{"compound": "Si0.5Ge0.5(100)-(2×1) with one Cl per dimer atom", "system": "etch step (*Ge)(*GeCl)(*Si)SiCl + HCl(g) → (*GeCl)(*Si)SiCl2 + *GeH (HCl breaking the Si-Ge back bond), 1.22 nm² surface cell", "method": "r2SCAN+rVV10", "remark": "one random arrangement of the alloy", "zero-point correction to the activation barrier (from the adsorbed state) [eV]": -0.06, "zero-point correction to the transition-state energy (relative to the separated reactants) [eV]": -0.03, "zero-point correction to the adsorption energy before reaction [eV]": 0.03, "zero-point correction to the reaction energy (from the separated reactants to the product) [eV]": 0.05}
{"compound": "H-Si(100) surface (2×1, 1 H on each dimer atom)", "system": "etch step (*Si)2(*SiH)Si(NH2) + HF(g) → (*Si)2SiF(NH2) + *SiH2 (HF breaking the Si-Si dimer bond), 1.18 nm² surface cell", "method": "r2SCAN+rVV10", "zero-point correction to the activation barrier (from the adsorbed state) [eV]": -0.18, "zero-point correction to the transition-state energy (relative to the separated reactants) [eV]": -0.07, "zero-point correction to the adsorption energy before reaction [eV]": 0.11, "zero-point correction to the reaction energy (from the separated reactants to the product) [eV]": 0.05}
{"compound": "β-ZrF4 (100) surface", "system": "ligand transfer F* + AlCl(CH3)2 → Cl* + AlF(CH3)2, which hands Cl to a top Zr atom (originally bonded to 6 F; already with 1 Cl in place of as many F), 1.54 nm² surface cell", "method": "r2SCAN+rVV10", "zero-point correction to the activation barrier (from the adsorbed state) [eV]": 0.00, "zero-point correction to the transition-state energy (relative to the separated reactants) [eV]": 0.06, "zero-point correction to the adsorption energy before reaction [eV]": 0.07, "zero-point correction to the reaction energy (from the separated reactants to the separated products) [eV]": 0.00}
{"compound": "bilayer-stepped 4H-SiC(000-1), otherwise H-saturated", "system": "reaction PH2* → PH* + H* (decomposition of an adsorbed fragment; the group's H moves to a surface Si atom that is two bonds from its site) at two neighbouring atoms of a step's edge (Si-PH2 and bare Si), 2.62 nm² surface cell", "method": "r2SCAN+rVV10", "zero-point correction to the activation barrier [eV]": -0.10, "zero-point correction to the reaction energy [eV]": -0.02}
{"compound": "α-cristobalite SiO2(101) with 4.9 single silanols per nm²", "system": "reaction O-HfCl3* + OH → O-HfCl2(OH)* + Cl (ligand's substitution by a radical; following O-H* + HfCl4 → O-HfCl3* + HCl; the grafted Hf is bonded to one O and one OH of the surface), 1.63 nm² cell", "method": "r2SCAN+rVV10", "remark": "an electron probably moves on adsorption; the saddle may be that of another motion; the surface has already gained unpaired spins", "zero-point correction to the activation barrier (from the adsorbed state) [eV]": 0.01}
{"compound": "clean Si(001)-2×1, with one P atom in the nearest like top site that isn't bonded to the site", "system": "reaction SiH3CH3(g) → SiH2CH3* + H* (dissociative adsorption) at the two atoms of one dimer (bare Si and bare Si), 2.36 nm² cell", "method": "r2SCAN+rVV10", "zero-point correction to the activation barrier (from the adsorbed state) [eV]": -0.01, "zero-point correction to the transition-state energy (relative to the separated reactants) [eV]": 0.01, "zero-point correction to the adsorption energy before reaction [eV]": 0.02, "zero-point correction to the reaction energy (from the separated reactants to the product) [eV]": 0.05}
{"compound": "clean Si0.75Ge0.25(001)-(2×1) strained to Si (−1.0%)", "system": "reaction BH3(g) → BH2* + H* (dissociative adsorption; BH2 goes to the Ge atom and H to the Si atom) at the two atoms of one dimer (bare Si and bare Ge), 2.36 nm² surface cell", "method": "r2SCAN+rVV10", "remark": "one random arrangement of the alloy", "zero-point correction to the activation barrier (from the adsorbed state) [eV]": -0.05, "zero-point correction to the transition-state energy (relative to the separated reactants) [eV]": 0.06, "zero-point correction to the adsorption energy before reaction [eV]": 0.11}
{"compound": "NH2/NH-terminated a-Si3N4 (4.3 NH2 nm⁻², 4.3 NH nm⁻²)", "system": "etch step (*N)3Si(NH2) + HF(g) → (*N)3SiF + NH3(g) (HF replacing NH2), at the Si atom initially coordinated to four N atoms at 1.73, 1.73, 1.79 and 1.79 Å, breaking the 1.73 Å bond, 1.16 nm² supercell", "method": "r2SCAN+rVV10", "remark": "one patch of a glass that a learned potential made; one site of one small amorphous model; the surface is metastable, as it has a lower form", "zero-point correction to the activation barrier (from the adsorbed state) [eV]": 0.05, "zero-point correction to the transition-state energy (relative to the separated reactants) [eV]": 0.11, "zero-point correction to the adsorption energy before reaction [eV]": 0.07}